DFT results

When CdGaSbTe (I212121) is calculated with HSE, the calculated bandgap is 0.98 eV.

Experiment gives LaGaO3 (Pnma) a band gap of 4.4 eV (orthorhombic perovskite). When orthorhombic lanthanum gallate is calculated with HSE, the calculated bandgap is 5.45 eV.

When CaSm16Zn7Sb32 (I-42m) (spin-unpolarized) is calculated with r²SCAN+rVV10 (remark: 4f levels left out), the calculated bandgap is 0.00 eV.

We ran an optimally tuned hybrid with spin-orbit coupling on Mg2HgCdSe4 (I-42m) and found that its calculated bandgap is 2.46 eV.